DFT results

A complex of a C dopant on a Si site and a Hf dopant on a Si site in β-silicon nitride (C1-symmetric defect with net charge -3) was studied in HSE06 at r²SCAN's lattice (remark: the defect has a further local mode, which wasn't calculated), where its mean separation of the defect's carbon atom from 2 neighbouring nitrogen atoms equals 1.400 Å.